{"compound": "hydroxylated α-cristobalite SiO₂(101) with 4.9 single silanols per nm²", "system": "reaction O-SiH2(NHtBu)* + OH → O-SiH2(OH)* + NHtBu (ligand's substitution by a radical; following O-H* + SiH2(NHtBu)2 → O-SiH2(NHtBu)* + tBuNH2; the grafted Si is bonded to one O of the surface), A = 1.63 nm² per surface cell", "method": "r2SCAN+rVV10", "remark": "not checked against measurements; no saddle was found", "activation barrier (from the start of the path) [eV]": 0.00, "overall barrier (largest rise from any state to a later one, desorption included) [eV]": 0.91}
{"compound": "GaAs(110) surface terminated by one OH per top-layer Ga and one H per top-layer As", "system": "reaction O-H* + TiCl4 → O-TiCl3* + HCl (first ligand exchange), A = 1.35 nm² per surface cell", "method": "HSE06-D3(BJ)//r2SCAN+rVV10", "remark": "r2SCAN+rVV10 missed its lab check on barriers; a lower path may exist", "activation barrier (from the adsorbed state) [eV]": 0.66, "transition-state energy (relative to the separated reactants) [eV]": -0.66, "reverse barrier (from the adsorbed products) [eV]": 0.54, "overall barrier (largest rise from any state to a later one, desorption included) [eV]": 0.66}
{"compound": "Si₀.₅Ge₀.₅(100) surface with every dimer capped by OH at Si and H at Ge, on alternating sides of the row", "system": "reaction O-H* + AlMe3 → O-AlMe2* + CH4 (first ligand exchange), A = 1.22 nm² per surface cell", "method": "r2SCAN+rVV10", "remark": "this method missed its lab check on barriers; one random arrangement of the alloy", "activation barrier (from the adsorbed state) [eV]": 0.57, "transition-state energy (relative to the separated reactants) [eV]": -0.83, "reverse barrier (from the adsorbed products) [eV]": 1.50}
{"compound": "Ru(10-10) with 1.1 Cl per nm² on its terrace", "system": "etch step *RuOCl2 + *Cl → RuOCl3(g) (the Ru is an adatom, and takes Cl from the terrace), 0.92 nm² cell", "method": "rev-vdW-DF2//r2SCAN+rVV10", "remark": "not checked against measurements; its electronic state is in doubt; r2SCAN+rVV10's magnetism here may be an artefact", "activation barrier [eV]": 0.54, "reverse barrier (from the adsorbed products) [eV]": 0.11}
{"compound": "otherwise clean InN(10-10) surface", "system": "reaction Al(CH3)3(g) + NH2* → NH(Al(CH3)2)* + CH4(g) (exchange with a surface group; the two bonds swap partners) at a surface In atom, adjacent N-H group, surface supercell of 1.61 nm²", "method": "rev-vdW-DF2//r2SCAN+rVV10", "remark": "not checked against measurements; the surface rearranged as it relaxed", "activation barrier (from the adsorbed state) [eV]": 1.43, "transition-state energy (relative to the separated reactants) [eV]": -0.95, "reverse barrier (from the adsorbed products) [eV]": 1.56}
{"compound": "clean AlN(11-20)", "system": "reaction B(C2H5)3(g) → B(C2H5)2* + C2H5* (dissociative adsorption; B(C2H5)2 goes to the N atom and C2H5 to the Al atom) at two bonded surface atoms (bare Al and bare N), 1.07 nm² cell", "method": "r2SCAN+rVV10", "remark": "this method missed its lab check on barriers", "activation barrier (from the adsorbed state) [eV]": 0.51, "transition-state energy (relative to the separated reactants) [eV]": -1.71, "reverse barrier [eV]": 0.40}
{"compound": "H-covered Ge(110) with one adatom bound to each topmost Ge", "system": "etch step (*Ge)(*GeH)2Ge(OCH3) + H2O(g) → (*Ge)(*GeH)Ge(OCH3)(OH) + *GeH2 (H2O breaking the Ge-Ge chain bond), simulation cell of 1.36 nm²", "method": "RPBE//r2SCAN+rVV10", "remark": "r2SCAN+rVV10 missed its lab check on barriers", "activation barrier (from the adsorbed state) [eV]": 2.41, "transition-state energy (relative to the separated reactants) [eV]": 2.46, "reverse barrier [eV]": 0.78, "overall barrier (largest rise from any state to a later one) [eV]": 2.46}
{"compound": "OH-covered a-InGaZnO₄ with 6.9 OH sites per nm²", "system": "reaction O-ZnMe* + H2O → O-Zn(OH)* + CH4 (co-reactant's ligand exchange; following O-H* + ZnMe2 → O-ZnMe* + CH4; the grafted Zn is bonded to two O of the surface), in-plane supercell area of 1.16 nm²", "method": "HSE06-D3(BJ)//r2SCAN+rVV10", "remark": "r2SCAN+rVV10 missed its lab check on barriers; a lower path may exist; one patch of a glass that a learned potential made; the barrier may be largely the molecule's release from another site", "activation barrier (from the adsorbed state) [eV]": 1.51, "transition-state energy (relative to the separated reactants) [eV]": 0.61, "reverse barrier (from the adsorbed products) [eV]": 0.97}
{"compound": "clean GaAs(110) surface", "system": "reaction Te (adatom) + As (top layer) → Te (top layer) + As (adatom) (an adatom's exchange into the top layer), A = 1.35 nm² per surface cell", "method": "rev-vdW-DF2//r2SCAN+rVV10", "remark": "not checked against measurements", "activation barrier [eV]": 0.73, "reverse barrier [eV]": 0.60}
{"compound": "bare MgO(100)", "system": "ligand transfer O* + TaF5 → O-TaF4* + F*, which hands F to a top Mg atom (originally bonded to 5 O), 1.41 nm² cell", "method": "r2SCAN+rVV10", "remark": "not checked against measurements; a higher saddle may lie on the way; a lower path may exist; the saddle may be that of another motion", "activation barrier (from the adsorbed state) [eV]": 2.83, "transition-state energy (relative to the separated reactants) [eV]": -0.52, "reverse barrier [eV]": 0.12}
{"compound": "(0001) face of β-Si₃N₄ bearing 6.0 NH₂ and 6.0 NH per 100 Å²", "system": "reaction N-Ti(NMe2)3* + NH3 + NH3 → N-Ti(NH2)(NMe2)2* + HNMe2 + NH3 (co-reactant's ligand exchange; following N-H* + Ti(NMe2)4 → N-Ti(NMe2)3* + HNMe2; the grafted Ti is bonded to one NH of the surface), in-plane supercell area of 1.50 nm²", "method": "rev-vdW-DF2//r2SCAN+rVV10", "remark": "r2SCAN+rVV10 missed its lab check on barriers", "activation barrier (from the adsorbed state) [eV]": 0.93, "transition-state energy (relative to the separated reactants) [eV]": 0.32, "reverse barrier (from the adsorbed products) [eV]": 0.53, "overall barrier (largest rise from any state to a later one, desorption included) [eV]": 0.93}
{"compound": "clean (110) facet of In₀.₅Ga₀.₅As", "system": "etch step *InF + HF(g) → *InF-F + H (on 1 As) (HF splitting its H-F bond; once the site has reacted with 1 HF), simulation cell of 1.46 nm²", "method": "RPBE//r2SCAN+rVV10", "remark": "not checked against measurements; a higher saddle may lie on the way; the alloy is an ordered stand-in; the saddle covers only a later part of the step", "activation barrier (from the adsorbed state) [eV]": 0.90, "transition-state energy (relative to the separated reactants) [eV]": 0.19}